r2SCAN+U predicts that RaMn(AsO4)2 in C2/m has a heat of formation of -1.9 eV/atom.
r²SCAN gives Pb4AlSb3O13 in No. 160 a heat of formation of -1.7 eV/atom.
r²SCAN gives Co5Ni4Ir in No. 1 a heat of formation of 0.0 eV/atom.
r²SCAN predicts that La4Al6O15 in No. 15 has a heat of formation of -3.4 eV/atom.
r2SCAN+rVV10 predicts that Tl2DyGaI6 in No. 146 has a heat of formation of -1.0 eV/atom.
r²SCAN gives CsRbSrF4 in No. 107 a heat of formation of -3.4 eV/atom.
r²SCAN predicts that YAgAl3 in No. 119 has a heat of formation of -0.4 eV/atom.
r²SCAN predicts that YIn4 in No. 74 has a heat of formation of -0.4 eV/atom.